Calculated properties

Formula  Symmetry  System  Method  Remark  Result
LiAg2Al  Fm-3m  -  RPBE  not checked against measurements  G/A (ballistic) across (001) 0.829 ×10¹⁵ S/m²; G/A (ballistic) across (110) 0.810 ×10¹⁵ S/m²; G/A (ballistic) across (111) 0.836 ×10¹⁵ S/m²; average Sharvin conductance per unit area over all plane orientations 0.824 ×10¹⁵ S/m²
cubic Y<sub>3</sub>GaC  Pm-3m  cell and coordinates from the r²SCAN meta-GGA  HSE06  its Fermi surface is small, so slight doping could change this greatly  G/A (ballistic) across (001) 0.0291 ×10¹⁵ S/m²; G/A (ballistic) across (110) 0.0264 ×10¹⁵ S/m²; G/A (ballistic) across (111) 0.0269 ×10¹⁵ S/m²
orthorhombic TiRhSi  Pnma  r2SCAN-optimized geometry with lattice parameters b < a < c  r2SCAN + SOC  -  G/A (ballistic) across (111) 0.474 ×10¹⁵ S/m²
tetragonal LaNi<sub>2</sub>Si<sub>2</sub>  I4/mmm  cell and coordinates from the r²SCAN meta-GGA  r2SCAN  -  G/A (ballistic) across (001) 0.633 ×10¹⁵ S/m²; G/A (ballistic) across (100) 0.621 ×10¹⁵ S/m²; G/A (ballistic) across (110) 0.590 ×10¹⁵ S/m²; G/A (ballistic) across (101) 0.663 ×10¹⁵ S/m²; G/A (ballistic) across (111) 0.621 ×10¹⁵ S/m²
orthorhombic LuPt  Pnma  r2SCAN-optimized geometry with lattice parameters b < c < a  r2SCAN  -  G/A (ballistic) across (001) 0.400 ×10¹⁵ S/m²; G/A (ballistic) across (100) 0.504 ×10¹⁵ S/m²; G/A (ballistic) across (010) 0.581 ×10¹⁵ S/m²; G/A (ballistic) across (110) 0.558 ×10¹⁵ S/m²; G/A (ballistic) across (101) 0.433 ×10¹⁵ S/m²; G/A (ballistic) across (011) 0.500 ×10¹⁵ S/m²
hexagonal Y<sub>5</sub>Pt<sub>3</sub>  P6<sub>3</sub>/mcm  cell and coordinates from the r²SCAN meta-GGA  r2SCAN + SOC  -  G/A (ballistic) across (0001) 0.421 ×10¹⁵ S/m²; G/A (ballistic) across (10-10) 0.217 ×10¹⁵ S/m²; G/A (ballistic) across (11-20) 0.217 ×10¹⁵ S/m²; G/A (ballistic) across (10-11) 0.354 ×10¹⁵ S/m²
hexagonal LaAuIn  P-62m  cell and coordinates from the r²SCAN meta-GGA  r2SCAN + SOC  -  G/A (ballistic) across (0001) 0.365 ×10¹⁵ S/m²; G/A (ballistic) across (10-10) 0.182 ×10¹⁵ S/m²; G/A (ballistic) across (11-20) 0.181 ×10¹⁵ S/m²; G/A (ballistic) across (10-11) 0.330 ×10¹⁵ S/m²
hexagonal CaZnSn  P6<sub>3</sub>/mmc  cell and coordinates from the r²SCAN meta-GGA  LAK  -  G/A (ballistic) across (0001) 0.0372 ×10¹⁵ S/m²; G/A (ballistic) across (10-10) 0.0753 ×10¹⁵ S/m²; G/A (ballistic) across (11-20) 0.0771 ×10¹⁵ S/m²; G/A (ballistic) across (10-11) 0.0709 ×10¹⁵ S/m²